Simulation summary

Compound & Symmetry & Case & Method & Remark & Result \\
\hline
CoSi2 & Fm-3m & Ti migration by the interstitial mechanism & r²SCAN & not checked against measurements & activation energy for migration in three dimensions 3.24 eV; solution energy at the highest saddle point, relative to bulk Ti 2.07 eV \\
polar tetragonal (P4mm) PbTiO$_3$(001) slab between the (001) faces of two short-circuited platinum electrodes & - & 17 cation planes thick, ending in PbO, fcc Pt strained to fit the film, abrupt single-domain model, with La in place of all the outermost cations at its top interface, polarized toward the top interface & PBEsol on r2SCAN+rVV10 geometries & not checked against measurements; carriers spilled into the film in r2SCAN+rVV10, so barriers and fields reflect a pinned band edge, not the interface & out-of-plane electric field E$_{film}$ (negative if opposed to the polarization P) -4.1 MV/cm \\
amorphous In-Ga-Zn-O (In:Ga:Zn = 1:3:6) & - & Zn atom (neighbours O at 1.90, 1.97 and 1.98 Å; nearest metal Ga at 2.79 Å; 1.99 Å from the defect) at an O vacancy (charge +1; the missing O was bonded to 1 Ga and 3 Zn; nearest metals Ga at 1.6 Å, Zn at 2.0 Å, Zn at 2.0 Å, Zn at 2.6 Å and Zn at 3.5 Å) & r²SCAN & not checked against measurements; a learned potential made the glass; the isotropic part lacks core polarization; this form is never the stable one in HSE06 & Fermi contact term a$_{iso}$ for ⁶⁷Zn 76.8 MHz; ⁶⁷Zn hyperfine principal value (smallest in magnitude) 65.5 MHz; ⁶⁷Zn hyperfine principal value (intermediate in magnitude) 73.6 MHz; ⁶⁷Zn hyperfine coupling A$_{zz}$ (largest-magnitude principal value) 91.4 MHz \\
third intermediate in the aqueous cleavage of the Si-Ge bond of SiF3-GeH3 (a cluster model of SiGe) by F⁻ & - & 3 further explicit waters, etchant at 1 mol/L, associative path; at this point: with the bond broken and a new group on the center & ωB97M-V/SMD//B3LYP-D4 & - & IAO atomic charge at the Si centre 2.08 e; q$_{IAO}$(leaving Ge) -0.37 e; WBI(Si–O, new bond) 0.59 \\
hydrogenated amorphous SiC with 42 atomic percent hydrogen (simulated as Si$_{40}$C$_{44}$H$_{60}$) & - & reaction Si-Si + H2 → Si-H + H-Si of one molecule with one Si-Si bond, arithmetic mean across 3 typical bonds & r2SCAN on r2SCAN+rVV10 geometries & barely checked against measurements; the glass is a bond-switching model; probably about 0.2 eV too low, to judge by coupled cluster on molecules; at some sites a higher saddle may lie on the way; at some sites the search may have missed a lower form; at some sites the molecule is no longer intact at the start & reaction barrier measured from the molecule's most stable state beside the bond 2.40 eV \\
ruthenium & P6$_3$/mmc & unsupported 2.99-nm-thick nanosheet with (0001) faces, made, thickness: 14 atomic layers, top-side adsorbate: ordered O at 7.9 atoms/nm², temperature: 300 K, transport direction: [1-100] & PBEsol on rescaled r2SCAN geometries & not checked against measurements; a slightly lower magnetic state may exist & conductance per unit width in the ballistic limit (Fermi energy shifted by -0.2 eV) 51.4 G₀/nm; conductance per unit width in the ballistic limit (Fermi energy shifted by -0.1 eV) 50.6 G₀/nm; conductance per unit width in the ballistic limit (Fermi energy shifted by +0.1 eV) 52.2 G₀/nm; conductance per unit width in the ballistic limit (Fermi energy shifted by +0.2 eV) 52.8 G₀/nm \\
an O vacancy with 2 N in place of 2 O beside it near the interface of amorphous HfO2 on amorphous InGa3Zn2O8 & - & 0.7 Å into the amorphous InGa3Zn2O8 from interface 1 & r²SCAN & one site in one model; shallow levels aren't counted; the defect moves or rebonds away from this site; includes a wider rearrangement of the stack & lowest-formation-energy charge state with the Fermi level at the valence band edge of amorphous InGa$_3$Zn$_2$O$_8$ 4 e; thermodynamically stable charge state for E$_F$ at the a-InGa$_3$Zn$_2$O$_8$ CBM 0.00 e \\
germanium & - & Ir on a lattice site & DD-RSH-CAM & an unsure finite-size correction; this method missed its lab check on levels & zero-phonon transition energy for electron capture by the q = 0 defect 0.36 eV \\
extra Cu atom in borosilicate glass with four B to 15 Si & - & charge state q = 0, arithmetic mean over cells & r²SCAN & the glass is a bond-switching model & Q$_{Bader}$(Cu) at the initial minimum of the migration path 0.18 e; M$_{tot}$ at the migration IS 1 μB; NN distance of Cu (initial state, IS, of the migration path) 2.15 Å; network deformation energy of the glass in the initial configuration of the diffusion hop 0.30 eV \\
Pca2₁ HfO$_2$ with Sc on 3.12% and Ta on 3.12% of the cation sites & - & all stresses relaxed to zero, one SQS model Hf$_{30}$ScTaO$_{64}$, homogeneous (not domain-wall) switching with polar and spacer layers swapped & GGA-PBEsol & the same calculation in r2SCAN+rVV10 missed its lab check; real films switch at far lower fields & theoretical intrinsic coercivity from the steepest slope of the polarization-reversal path, forward 15.8 MV/cm; intrinsic coercive field from the maximum slope of the switching path, backward 15.7 MV/cm \\
(0001)-oriented 4H-SiC with a single OH attached to every outermost silicon atom & - & surface C atom (bonded to O and 3 Si; 2.2 Å below the adsorbate-free surface's top heavy atom) beside reacted F2 (split into F (on Si) and HF (with H from the slab, with no bond to the surface)), coverage = 1.02/nm2 & r2SCAN ΔSCF on r2SCAN+rVV10 geometries & an idealized termination; other products may be lower & C 1s XPS binding energy referred to the vacuum level of the surface before adsorption and calibrated to a single measured peak 289.05 eV; C 1s binding energy shift relative to the substrate peak 1.40 eV; initial-state contribution to the C 1s core-level shift relative to the substrate peak 1.06 eV; ΔBE_final(C 1s) vs. substrate peak 0.34 eV \\
CF⁻ + CF$_2$ fragmentation channel in DEA to gaseous C$_2$F$_3$ & - & parent molecule: trifluorovinyl radical & B2GP-PLYP-D3(BJ)//ωB97X-D3(BJ) & not checked against measurements & 0 K thermochemical threshold energy 2.36 eV \\
neon–rubidium neutral-atom pair in isolation & - & lowest-energy electronic solution found, interaction potential in units of the bare nucleus–nucleus Coulomb energy & scalar-relativistic r2SCAN & not checked against measurements & screening function at an interatomic distance of 1.8 Å 0.00127; screening function at an interatomic distance of 2 Å 0.000645; screening function at an interatomic distance of 2.2 Å 0.000320; screening function at an interatomic distance of 2.4 Å 0.000159; screening function at an interatomic distance of 2.6 Å 8.19e-05; screening function at an interatomic distance of 2.8 Å 4.58e-05 \\
SiGe (F-43m) with C replacing 3.12% of the Si atoms (7.3×10²⁰ cm⁻³) & - & chemically ordered alloy, periodic neutral impurities, r2SCAN lattice of the undoped host, spin-orbit coupling neglected & TASK on r2SCAN geometries & the same calculation in HSE06 missed its lab check; other states lie between the host-like edges & theoretical dopant-induced band-gap change ΔE$_g$ between host-derived band edges -0.012 eV \\
aqueous species Al(C$_4$H$_4$O$_6$)(H$_2$O)$_4$⁺ & - & octahedral, singlet, ligand bound by 1 alcohol O and 1 carboxyl O, protonated at alcohol O and carboxyl O; ligand, in any protonation state: L-tartrate & ωB97M-V/SMD//B3LYP-D4 with no outer waters & - & intrinsic atomic orbital (IAO) charge of the Al atom 1.50 e; intrinsic atomic orbital charge on the L-tartrate ligand -1.30 e; IAO charge per coordinated H2O (avg.) 0.20 e; intrinsic atomic orbital (IAO) charge of the most positive hydrogen 0.456 e \\
benzaldehyde adsorbed on Si(100)-(2×1), with one H on each dimer atom & - & coverage 0.85 per nm², intact & RPBE-D3//r2SCAN+rVV10 & not checked against measurements; at best metastable, as a reacted form is lower in r2SCAN+rVV10 & ΔE$_{ads}$ (negative means binding) -0.34 eV \\
Mg-substituted perovskite SrTiO$_3$ (1 Mg on Sr sites per 4 formula units) & - & stress-free, space group Pm, pseudocubic axes a ≤ b ≤ c, single domain at 0 K and fixed strain & GGA-PBEsol & the same calculation in r2SCAN+rVV10 missed its lab check; the cell is polar, so this may be a frozen ferroelectric's response; omits the quantum motion that keeps real SrTiO3 non-polar & directionally averaged static relative permittivity ε$_r$ 66.6; static dielectric constant along a 63.2; static dielectric tensor component ε$_{bb}$ 112; static relative permittivity along the c axis 24.8 \\
bare TiO$_2$ anatase (101) & - & reaction Ti* + H(Me2amd)(g) → Ti(Me2amd)* + H* (on O) (Me2amd = N,N'-dimethylacetamidinate) at a top Ti atom (originally bonded to 5 O), 1.55 nm² slab cell & r2SCAN+rVV10 & not checked against measurements; a state may be metastable & reaction energy of the ligand's uptake -1.12 eV \\
ytterbium-doped Hf$_{0.5}$Zr$_{0.5}$O$_2$ in the polar Pca2_1 phase, Yb on 6.25% of cation sites with compensating V_O on 1.56% of O sites & - & zero stress, single Hf$_{15}$Zr$_{15}$Yb$_2$O$_{63}$ SQS, lowest-energy unconstrained switching path found, 32 f.u. reversed & r2SCAN+rVV10 & not checked against measurements & energy barrier for polarization reversal 40.5 meV per formula unit \\
HfCp2Me2 adsorbed on amorphous SiO2 with 4.1 Si-CH3 per nm² & - & associative (non-dissociative) adsorption at 0.69 nm⁻² & r2SCAN+rVV10 & one small patch, and a learned potential made the glass & minimum nonbonded H(ads)···O(surf) distance 2.36 Å \\
amorphous SiBCN containing 8 atomic percent hydrogen (modeled as Si$_{28}$B$_{24}$N$_{54}$C$_8$H$_{10}$) & - & one CH4 molecule, most favorable site in one cell, center to nearest glass atom 2.42 Å before insertion, shortest contact after insertion 2.20 Å for H–H, no thermal motion & r2SCAN+rVV10 & the glass is a bond-switching model; for the intact gas, which may also react with the glass & 7th highest harmonic frequency of the guest (host atoms fixed) 1320 cm⁻¹; 8th highest harmonic frequency of the guest (host atoms fixed) 1310 cm⁻¹; 9th highest harmonic frequency of the guest (host atoms fixed) 1310 cm⁻¹; 10th highest harmonic frequency of the guest (host atoms fixed) 280 cm⁻¹; 11th highest harmonic frequency of the guest (host atoms fixed) 180 cm⁻¹; 12th highest harmonic frequency of the guest (host atoms fixed) 150 cm⁻¹ \\
scandium trialuminide & Pm-3m & unsupported 1.84-nm-thick nanosheet with (100) faces, made, 9 atomic layers, Al-terminated on both sides, T = 300 K, transport along [010] & PBEsol on rescaled r2SCAN geometries & not checked against measurements & G$_{ball}$/W 11.5 G₀/nm; Sharvin conductance per unit cross section G$_{Sh}$/A 0.487 ×10¹⁵ S/m²; (G$_{bal}$/A)/(G$_{bal}$/A)_bulk 0.834; σ/σ$_{bulk}$ (same constant τ) 0.865 \\
low-density a-InGaZnO$_4$ (ρ = 5.24 g/cm³) & - & O atom (bonded to 2 In and 1 Ga; 3.04 Å from the defect) at an O vacancy holding one H (charge -1; as H on metal; the missing O was bonded to 2 In and 1 Ga; nearest metals In at 1.6 Å, In at 2.0 Å, In at 2.9 Å, In at 3.5 Å and Ga at 3.5 Å) & r²SCAN & not checked against measurements; a learned potential made the glass; metals trap two of the electrons, and in HSE06 such forms are almost never as stable as charge +1; without the cell's charged background, about 0.2 eV higher per unit of positive charge; with the core hole its sign may differ & initial-state chemical shift of the O 1s binding energy from its mean in the defect-free film 0.12 eV; initial-state O 1s core-level binding energy shift relative to the same atom in the defect-free structure -0.34 eV \\
MeSO3H adsorbed on hydroxylated monoclinic HfO2(-111), with 2.3 terminal OH and 2.3 bridging OH per nm² & - & associative (non-dissociative) adsorption at 0.76 nm⁻² & r2SCAN+rVV10 & not checked against measurements; at best metastable, as a reacted form is lower in r2SCAN+rVV10 & ΔE$_{ads}$ (negative means binding) -1.58 eV \\